Relaxed structures from a DFT study of interstitial Ca at the 90° Shockley partial in Si (Fd-3m)

They can include metastable forms and reference structures, such as a clean host or a free molecule. Learned potentials proposed many of the starting structures, and made any amorphous part.

The defect in the dipole's cell (CaSi576, charge +2), relaxed in r2SCAN:
577
Lattice="18.8602 -18.9094 0.0129 21.0645 18.9094 -0.0214 0 0 15.3992" pbc="T T T"
Si 19.651 -16.15 0.018
Si 21.837 -15.347 0.018
Si 15.082 -12.993 0.013
Si 21.743 -12.99 0.013
Si 17.302 -12.201 0.016
Si 23.927 -12.16 0.012
Si 10.555 -9.849 0.014
Si 17.261 -9.838 0.012
Si 23.9 -9.819 0.009
Si 19.486 -9.058 0.011
Si 19.504 -6.7 0.012
Si 26.126 -6.697 0.001
Si 8.261 -5.882 0.009
Si 15.068 -5.895 0.005
Si 21.731 -5.92 0.01
Si 28.344 -5.935 0.023
Si 21.81 -3.565 0.011
Si 28.392 -3.585 0.036
Si 15.159 -3.53 0.004
Si 3.688 -2.758 0.019
Si 17.43 -2.757 0.005
Si 24.043 -2.802 0.007
Si 17.718 -0.407 0.013
Si 1.095 0.397 0.029
Si 19.952 0.399 -0.004
Si 20.241 2.747 0.007
Si 34.049 2.704 0.018
Si 7.342 2.792 0.001
Si 13.739 2.897 0.017
Si 22.487 3.55 0.006
Si 15.947 3.608 0.008
Si 36.255 3.554 0.004
Si 16.011 5.942 0.01
Si 22.606 5.907 0.004
Si 29.361 5.926 0.016
Si 18.222 6.71 0.004
Si 24.849 6.685 0.006
Si 31.634 6.661 -0.003
Si 11.645 9.064 -0.008
Si 18.249 9.055 0.006
Si 24.889 9.051 0.003
Si 13.85 9.826 0.026
Si 20.456 9.848 -0.001
Si 27.125 9.833 0.013
Si 20.428 12.203 -0.003
Si 27.104 12.208 0
Si 16.033 12.926 -0.009
Si 22.636 12.994 -0.005
Si 22.546 15.352 -0.008
Si 18.127 16.129 -0.01
Si 30.621 -2.862 0.149
Si 3.359 -0.398 0.08
Si 7.632 0.429 0.071
Si 29.341 3.554 0.051
Si 13.834 12.159 0.06
Si 13.342 0.615 0.263
Si 31.312 -0.661 0.689
Si 11.131 0.619 1.255
Si 33.459 -0.625 1.698
Si 11.716 -3.423 1.805
Si 10.576 2.87 1.76
Si 16.342 -16.145 1.945
Si 18.54 -15.342 1.944
Si 18.43 -12.987 1.938
Si 25.027 -12.958 1.923
Si 13.908 -12.252 1.937
Si 20.636 -12.198 1.937
Si 13.895 -9.86 1.929
Si 20.597 -9.843 1.933
Si 27.188 -9.818 1.908
Si 16.134 -9.063 1.939
Si 29.406 -9.095 1.927
Si 9.433 -9.038 1.943
Si 22.805 -9.046 1.935
Si 29.403 -6.775 1.935
Si 16.16 -6.687 1.942
Si 22.825 -6.698 1.934
Si 9.436 -6.634 1.929
Si 18.406 -5.911 1.939
Si 25.043 -5.921 1.928
Si 11.687 -5.822 1.869
Si 25.12 -3.571 1.934
Si 4.839 -3.535 1.948
Si 18.499 -3.548 1.943
Si 33.779 -2.926 1.939
Si 20.747 -2.759 1.937
Si 14.051 -2.701 1.909
Si 27.567 -0.456 1.903
Si 20.991 -0.405 1.928
Si 23.245 0.4 1.907
Si 37.736 0.405 1.922
Si 23.585 2.745 1.924
Si 4.081 2.761 1.933
Si 16.956 2.757 1.938
Si 32.757 3.39 1.925
Si 19.181 3.548 1.936
Si 25.875 3.51 1.948
Si 6.231 3.609 1.904
Si 12.709 3.733 1.922
Si 32.73 5.806 1.921
Si 19.291 5.902 1.93
Si 25.976 5.885 1.923
Si 12.733 6.04 1.931
Si 14.947 6.741 1.936
Si 21.514 6.7 1.93
Si 8.344 6.769 1.862
Si 28.265 9.044 1.939
Si 14.954 9.068 1.947
Si 21.554 9.059 1.927
Si 17.155 9.843 1.931
Si 23.778 9.847 1.927
Si 17.127 12.184 1.932
Si 23.759 12.212 1.923
Si 19.317 12.985 1.924
Si 25.981 13.009 1.926
Si 19.226 15.334 1.918
Si 21.41 16.141 1.917
Si 21.102 18.5 1.929
Si 31.596 -6.012 2.022
Si 27.342 -2.812 1.96
Si 7.061 -2.706 1.956
Si 14.519 -0.372 2.01
Si 4.487 0.414 2
Si 16.734 0.403 1.963
Si 30.4 2.656 2.033
Si 28.238 6.646 1.976
Si 31.59 -3.683 2.098
Si 6.798 -0.339 2.106
Si 29.867 0.3 2.37
Si 11.229 -0.341 3.461
Si 34.295 0.349 3.715
Si 9.468 3.686 3.695
Si 26.089 -9.072 3.84
Si 12.778 -9.032 3.846
Si 12.789 -6.632 3.824
Si 10.657 -2.648 3.753
Si 24.277 -0.413 3.828
Si 36.598 -0.421 3.793
Si 1.118 0.405 3.848
Si 26.495 0.381 3.792
Si 34 2.71 3.833
Si 13.68 2.785 3.828
Si 36.225 3.537 3.835
Si 22.62 5.908 3.85
Si 9.45 6.011 3.764
Si 24.909 9.064 3.847
Si 20.419 12.192 3.85
Si 27.148 12.255 3.846
Si 22.625 12.983 3.847
Si 22.528 15.339 3.842
Si 18.124 16.141 3.842
Si 19.658 -16.146 3.87
Si 21.841 -15.341 3.87
Si 15.073 -13.008 3.858
Si 21.738 -12.991 3.862
Si 17.296 -12.212 3.86
Si 23.93 -12.194 3.857
Si 10.549 -9.87 3.862
Si 23.89 -9.852 3.856
Si 17.263 -9.848 3.859
Si 19.488 -9.062 3.858
Si 19.515 -6.703 3.857
Si 26.089 -6.746 3.853
Si 28.305 -6.047 3.856
Si 15.05 -5.871 3.864
Si 21.739 -5.91 3.857
Si 8.324 -5.803 3.864
Si 28.326 -3.74 3.871
Si 21.834 -3.555 3.854
Si 34.838 -3.626 3.894
Si 15.117 -3.494 3.871
Si 8.312 -3.388 3.853
Si 3.663 -2.767 3.864
Si 24.061 -2.766 3.853
Si 17.408 -2.745 3.87
Si 3.347 -0.407 3.87
Si 17.698 -0.394 3.928
Si 13.423 0.427 3.901
Si 19.962 0.398 3.886
Si 20.254 2.748 3.859
Si 26.977 2.702 3.884
Si 7.297 2.894 3.856
Si 22.503 3.546 3.855
Si 15.895 3.557 3.859
Si 29.361 5.821 3.914
Si 15.988 5.909 3.86
Si 31.613 6.634 3.854
Si 18.204 6.688 3.854
Si 24.866 6.689 3.851
Si 11.641 6.776 3.852
Si 18.238 9.037 3.853
Si 11.638 9.096 3.86
Si 13.855 9.819 3.878
Si 20.445 9.837 3.853
Si 27.148 9.864 3.858
Si 13.845 12.142 3.914
Si 16.028 12.945 3.867
Si 30.464 -2.886 4.032
Si 29.316 3.418 3.981
Si 7.707 0.604 4.122
Si 29.896 -0.65 4.578
Si 9.908 0.61 5.124
Si 27.67 -0.622 5.533
Si 10.444 2.854 5.628
Si 11.706 -3.435 5.738
Si 33.423 -0.441 5.724
Si 37.718 0.397 5.71
Si 8.357 6.749 5.714
Si 21.12 18.508 5.744
Si 16.311 -16.155 5.786
Si 18.518 -15.355 5.791
Si 18.418 -12.997 5.789
Si 25.025 -12.943 5.796
Si 13.946 -12.205 5.782
Si 20.627 -12.207 5.788
Si 20.587 -9.853 5.786
Si 13.916 -9.83 5.769
Si 27.194 -9.828 5.761
Si 22.795 -9.062 5.78
Si 29.399 -9.065 5.795
Si 9.431 -9.049 5.788
Si 16.151 -9.048 5.781
Si 16.176 -6.682 5.778
Si 22.811 -6.716 5.783
Si 29.397 -6.743 5.805
Si 9.434 -6.647 5.784
Si 31.602 -6.004 5.847
Si 18.421 -5.907 5.781
Si 25.022 -5.948 5.777
Si 11.68 -5.833 5.762
Si 4.825 -3.552 5.779
Si 25.078 -3.614 5.782
Si 18.522 -3.549 5.78
Si 27.289 -2.905 5.774
Si 20.771 -2.754 5.781
Si 33.711 -2.802 5.787
Si 7.032 -2.709 5.77
Si 14.01 -2.695 5.819
Si 21.05 -0.405 5.791
Si 4.328 0.409 5.82
Si 16.57 0.41 5.849
Si 23.29 0.403 5.776
Si 4.086 2.773 5.782
Si 16.943 2.751 5.786
Si 23.59 2.752 5.781
Si 19.177 3.542 5.78
Si 25.863 3.53 5.788
Si 32.865 3.511 5.786
Si 6.241 3.631 5.8
Si 12.655 3.587 5.754
Si 12.701 5.932 5.762
Si 19.29 5.899 5.778
Si 25.97 5.895 5.78
Si 32.79 5.883 5.774
Si 14.911 6.7 5.785
Si 21.517 6.69 5.776
Si 28.227 6.661 5.809
Si 14.935 9.04 5.801
Si 21.555 9.049 5.774
Si 28.26 9.048 5.784
Si 17.145 9.813 5.779
Si 23.78 9.834 5.773
Si 17.128 12.152 5.778
Si 23.755 12.198 5.768
Si 19.311 12.984 5.773
Si 25.975 12.993 5.77
Si 19.227 15.341 5.77
Si 21.414 16.144 5.768
Si 31.585 -3.682 5.907
Si 6.533 -0.374 5.882
Si 14.251 -0.333 5.948
Si 30.641 2.679 5.887
Si 31.242 0.377 6.186
Si 9.814 -0.373 7.307
Si 26.761 0.335 7.543
Si 10.408 -2.681 7.595
Si 24.438 -0.415 7.644
Si 34.531 0.371 7.603
Si 9.465 3.678 7.587
Si 9.441 6.001 7.641
Si 19.652 -16.149 7.715
Si 21.838 -15.346 7.717
Si 15.078 -12.995 7.712
Si 21.743 -12.99 7.712
Si 17.299 -12.201 7.715
Si 23.926 -12.16 7.711
Si 10.552 -9.864 7.715
Si 17.263 -9.836 7.711
Si 23.899 -9.819 7.708
Si 12.787 -9.052 7.696
Si 19.488 -9.053 7.71
Si 26.106 -9.039 7.686
Si 12.812 -6.667 7.673
Si 19.514 -6.693 7.711
Si 26.124 -6.7 7.701
Si 8.261 -5.884 7.708
Si 15.067 -5.897 7.704
Si 21.742 -5.904 7.708
Si 28.337 -5.934 7.724
Si 28.383 -3.589 7.734
Si 34.816 -3.638 7.688
Si 8.187 -3.511 7.697
Si 15.161 -3.531 7.703
Si 21.842 -3.546 7.709
Si 3.689 -2.758 7.718
Si 17.433 -2.757 7.704
Si 24.076 -2.756 7.702
Si 17.724 -0.407 7.711
Si 36.74 -0.415 7.661
Si 1.102 0.399 7.726
Si 19.962 0.399 7.692
Si 20.25 2.747 7.706
Si 27.022 2.693 7.668
Si 34.027 2.705 7.71
Si 7.342 2.791 7.7
Si 13.737 2.897 7.716
Si 29.33 3.433 7.741
Si 22.5 3.545 7.705
Si 15.945 3.609 7.707
Si 36.236 3.551 7.702
Si 29.366 5.83 7.719
Si 16.011 5.944 7.709
Si 22.613 5.902 7.704
Si 31.613 6.645 7.697
Si 11.645 6.742 7.683
Si 18.222 6.71 7.703
Si 24.857 6.679 7.706
Si 24.893 9.045 7.702
Si 11.643 9.064 7.691
Si 18.249 9.054 7.705
Si 13.847 9.828 7.728
Si 20.456 9.848 7.698
Si 27.128 9.826 7.711
Si 20.429 12.202 7.696
Si 27.106 12.203 7.699
Si 16.024 12.937 7.691
Si 22.636 12.993 7.694
Si 22.548 15.351 7.691
Si 18.113 16.131 7.69
Si 3.363 -0.398 7.778
Si 7.633 0.429 7.77
Si 13.828 12.162 7.763
Si 30.595 -2.852 7.863
Si 13.339 0.616 7.962
Si 31.139 -0.611 8.375
Si 11.129 0.619 8.955
Si 33.353 -0.611 9.358
Si 11.716 -3.424 9.504
Si 10.575 2.87 9.46
Si 16.343 -16.145 9.633
Si 18.54 -15.342 9.64
Si 18.431 -12.986 9.635
Si 25.026 -12.958 9.622
Si 13.905 -12.253 9.635
Si 20.637 -12.196 9.635
Si 13.895 -9.861 9.627
Si 20.598 -9.841 9.632
Si 27.186 -9.818 9.607
Si 16.134 -9.062 9.637
Si 29.404 -9.096 9.627
Si 9.433 -9.04 9.639
Si 22.806 -9.043 9.634
Si 29.401 -6.777 9.632
Si 16.162 -6.686 9.64
Si 22.829 -6.694 9.632
Si 9.436 -6.636 9.628
Si 18.409 -5.909 9.636
Si 25.044 -5.913 9.626
Si 11.686 -5.823 9.567
Si 25.13 -3.562 9.627
Si 4.84 -3.535 9.646
Si 18.507 -3.546 9.639
Si 33.752 -2.901 9.63
Si 20.756 -2.754 9.628
Si 14.051 -2.701 9.606
Si 21.023 -0.403 9.61
Si 27.607 -0.436 9.58
Si 23.291 0.391 9.557
Si 37.741 0.406 9.6
Si 23.61 2.738 9.618
Si 4.082 2.761 9.632
Si 16.956 2.757 9.635
Si 32.745 3.388 9.625
Si 19.182 3.548 9.63
Si 25.905 3.495 9.611
Si 6.231 3.609 9.604
Si 12.708 3.733 9.622
Si 32.729 5.803 9.616
Si 19.292 5.902 9.628
Si 25.986 5.871 9.62
Si 12.732 6.04 9.631
Si 14.946 6.741 9.635
Si 21.515 6.699 9.626
Si 8.343 6.769 9.562
Si 28.269 9.033 9.635
Si 14.954 9.068 9.646
Si 21.555 9.057 9.625
Si 17.155 9.843 9.628
Si 23.779 9.846 9.623
Si 17.127 12.184 9.624
Si 23.76 12.21 9.622
Si 19.317 12.985 9.621
Si 25.982 13.008 9.623
Si 19.226 15.334 9.61
Si 21.41 16.141 9.612
Si 21.105 18.5 9.619
Si 31.591 -6.008 9.727
Si 27.347 -2.791 9.658
Si 7.062 -2.706 9.654
Si 14.518 -0.372 9.707
Si 4.489 0.415 9.699
Si 16.733 0.404 9.657
Si 30.393 2.648 9.724
Si 28.247 6.633 9.652
Si 31.574 -3.68 9.796
Si 6.799 -0.339 9.806
Si 29.8 0.348 10.031
Si 11.229 -0.34 11.16
Si 34.314 0.344 11.341
Si 26.466 0.389 11.433
Si 9.468 3.686 11.395
Si 26.089 -9.071 11.539
Si 12.78 -9.029 11.544
Si 26.088 -6.744 11.55
Si 12.79 -6.63 11.522
Si 24.057 -2.767 11.544
Si 10.658 -2.648 11.452
Si 24.257 -0.413 11.516
Si 36.613 -0.42 11.468
Si 1.119 0.405 11.541
Si 34.019 2.705 11.51
Si 13.68 2.784 11.527
Si 22.503 3.544 11.536
Si 36.238 3.538 11.529
Si 22.62 5.907 11.546
Si 9.45 6.01 11.464
Si 31.616 6.64 11.548
Si 24.866 6.69 11.536
Si 18.238 9.037 11.549
Si 24.908 9.065 11.543
Si 27.147 9.866 11.547
Si 20.42 12.192 11.546
Si 27.148 12.256 11.543
Si 22.626 12.983 11.544
Si 22.529 15.339 11.538
Si 18.129 16.141 11.533
Si 19.658 -16.146 11.565
Si 21.842 -15.341 11.568
Si 15.076 -13.007 11.553
Si 21.739 -12.991 11.56
Si 17.298 -12.211 11.559
Si 23.93 -12.194 11.556
Si 10.551 -9.865 11.56
Si 23.89 -9.852 11.554
Si 17.264 -9.848 11.557
Si 19.489 -9.062 11.557
Si 19.514 -6.703 11.556
Si 28.306 -6.048 11.554
Si 15.051 -5.87 11.562
Si 21.738 -5.91 11.555
Si 8.324 -5.803 11.561
Si 28.323 -3.74 11.561
Si 21.831 -3.556 11.55
Si 34.843 -3.629 11.564
Si 15.118 -3.493 11.568
Si 8.312 -3.388 11.552
Si 3.663 -2.767 11.562
Si 17.409 -2.744 11.564
Si 3.348 -0.407 11.567
Si 17.7 -0.394 11.618
Si 13.424 0.427 11.6
Si 19.965 0.398 11.562
Si 20.254 2.748 11.552
Si 26.98 2.706 11.575
Si 7.296 2.894 11.556
Si 15.895 3.556 11.556
Si 29.361 5.838 11.609
Si 15.989 5.908 11.559
Si 18.204 6.688 11.552
Si 11.641 6.775 11.552
Si 11.639 9.095 11.559
Si 13.857 9.815 11.578
Si 20.446 9.837 11.55
Si 13.848 12.137 11.608
Si 16.03 12.942 11.558
Si 30.454 -2.867 11.74
Si 29.324 3.44 11.66
Si 7.706 0.604 11.822
Si 29.901 -0.608 12.255
Si 9.907 0.61 12.824
Si 27.548 -0.67 13.181
Si 10.444 2.854 13.327
Si 11.706 -3.433 13.437
Si 33.578 -0.482 13.384
Si 23.243 0.411 13.446
Si 37.725 0.397 13.397
Si 8.358 6.75 13.414
Si 21.125 18.508 13.438
Si 16.318 -16.156 13.482
Si 18.523 -15.355 13.49
Si 18.42 -12.998 13.487
Si 25.025 -12.943 13.495
Si 13.96 -12.197 13.48
Si 20.628 -12.209 13.487
Si 20.585 -9.855 13.485
Si 13.92 -9.823 13.467
Si 27.195 -9.827 13.46
Si 22.793 -9.067 13.479
Si 29.401 -9.065 13.495
Si 9.431 -9.043 13.485
Si 16.155 -9.046 13.479
Si 16.175 -6.68 13.476
Si 22.803 -6.723 13.482
Si 29.401 -6.743 13.501
Si 9.434 -6.642 13.483
Si 25.014 -5.96 13.476
Si 31.608 -6.009 13.542
Si 18.418 -5.908 13.479
Si 11.681 -5.83 13.461
Si 4.824 -3.551 13.479
Si 18.515 -3.55 13.477
Si 25.055 -3.628 13.477
Si 27.272 -2.95 13.475
Si 20.762 -2.758 13.476
Si 33.739 -2.843 13.478
Si 7.031 -2.708 13.469
Si 14.011 -2.695 13.517
Si 21.017 -0.406 13.482
Si 4.325 0.408 13.52
Si 16.573 0.409 13.544
Si 30.706 2.749 13.547
Si 4.085 2.773 13.481
Si 16.944 2.75 13.484
Si 23.565 2.757 13.476
Si 19.177 3.541 13.475
Si 25.834 3.545 13.454
Si 32.933 3.531 13.48
Si 6.24 3.631 13.5
Si 12.656 3.586 13.454
Si 12.701 5.931 13.462
Si 19.289 5.899 13.476
Si 25.959 5.909 13.476
Si 32.803 5.901 13.467
Si 14.913 6.697 13.485
Si 21.515 6.69 13.472
Si 28.213 6.684 13.488
Si 14.938 9.036 13.5
Si 21.554 9.05 13.473
Si 28.255 9.067 13.481
Si 17.147 9.812 13.476
Si 23.779 9.835 13.47
Si 17.131 12.151 13.471
Si 23.754 12.2 13.467
Si 19.314 12.984 13.47
Si 25.974 12.994 13.468
Si 19.231 15.34 13.463
Si 21.417 16.145 13.464
Si 31.595 -3.685 13.589
Si 6.531 -0.374 13.582
Si 14.254 -0.333 13.646
Si 31.451 0.365 13.774
Si 9.814 -0.372 15.007
Ca 29.135 0.789 15.075
Si 10.408 -2.68 15.295
Si 26.502 0.297 15.274
Si 34.578 0.374 15.309
Si 9.465 3.678 15.286
Si 9.442 6.001 15.341
Si 12.792 -9.047 15.395
Si 26.108 -9.038 15.385
Si 12.813 -6.663 15.373
Si 34.837 -3.652 15.39
Si 8.187 -3.509 15.397
Si 24.256 -0.455 15.359
Si 36.778 -0.414 15.363
Si 26.925 2.734 15.372
Si 11.646 6.742 15.383
